Simulation summary

We ran r²SCAN on FeGeOS (P212121) and found that its O 2p orbital occupancy per atom is 5.0, its oxygen 2p band centre (filled states only, valence band top at zero) is -5.50 eV, its S 3p orbital occupancy per atom is 4.8 and its sulfur 3p band centre (filled states only, valence band top at zero) is -3.75 eV.

When monoclinic Zn₂MnTe₃ (#9) is calculated with r²SCAN+rVV10, the cell volume per atom is 29 Å^3/atom.